Computed values

indium gallium zinc oxide (space group R3m), Si_{O}, Si_O in an ordered model, O site with 1 Zn / 3 In nearest neighbours, defect charge +4, Si displaced from the lattice site, interstitial-plus-vacancy-like by r²SCAN (remark: rough, as an atom is too loosely held to be harmonic) => stretching force constant between Si and O (the 3 nearest O among the neighbors of Si and of its starting site) 23.9 eV/Å², stretching force constant between Si and O (the 4th nearest O among the neighbors of Si and of its starting site) 16.3 eV/Å², stretching force constant between Si and In (the nearest In among the neighbors of Si and of its starting site) 3.7 eV/Å², stretching force constant between Si and In (the 2nd to 3rd nearest In among the neighbors of Si and of its starting site) 2.2 eV/Å², stretching force constant between Si and Zn (the nearest Zn among the neighbors of Si and of its starting site) 0.7 eV/Å²